Y4AsTe3 (space group I4/mmm) | DFT (PBEsol) | E_f -1.4 eV atom⁻¹
Tl2Cu2ZrS4 (space group C2/m) | vdW-DF3-opt2 (remark: doubtful: it includes the strain energy of another functional's geometry) | E_f -0.9 eV atom⁻¹
SrRuO3 (space group R-3m) | MS1 (remark: doubtful: it includes the strain energy of another functional's geometry) | E_f -1.9 eV atom⁻¹
Zn2Mo3O8 (space group P63mc) | DFT (PBEsol) (remark: doubtful: this method may have relaxed the cell to another structure than the given one) | E_f -1.8 eV atom⁻¹
TiSiO4 (space group I41md) | AM05 (remark: doubtful: it includes the strain energy of another functional's geometry) | E_f -2.8 eV atom⁻¹
RuPt8 (space group I4/mmm) | PET-OMat-S (machine-learned potential) | E_f 0.0 eV atom⁻¹
Ni6SbTe2 (space group I4mm) | r2SCAN meta-GGA | E_f -0.1 eV atom⁻¹
Au3Ag2 (space group I4/mmm) | HSE06 hybrid DFT (remark: doubtful: it includes the strain energy of another functional's geometry) | E_f -0.1 eV atom⁻¹